rSCAN run on Ag2Ti (Cmmm, #65), on the lattice of TiRu2 finished: net spin moment = 0.50 μ_B/atom
r²SCAN run on W3Ru2CN4 (P3m1, #156) finished: net spin moment = 0.14 μ_B/atom
r2SCAN+rVV10 run on PdMnO4 (P-1, #2) finished: net spin moment = 0.00 μ_B/atom
r2SCAN+rVV10 run on AgPdTi2 (Fm-3m, #225), on the lattice of Sc2PdAg finished: net spin moment = 0.69 μ_B/atom
r²SCAN run on Cu3Mo (Pm-3m, #221), on the lattice of MoZn3 finished: net spin moment = 0.60 μ_B/atom
HSE run on Fe2C (I4/mcm, #140) finished: net spin moment = 1.94 μ_B/atom; vs experiment: Fe2C (ε): saturation moment per atom 1.15 μB
DFT-LDA run on EuAg2Zn2 (I4/mmm) finished: net spin moment = 1.41 μ_B/atom
LAK run on Mn3MgSTe3 (Amm2, #38) (remark: not the ground state) finished: net spin moment = 1.88 μ_B/atom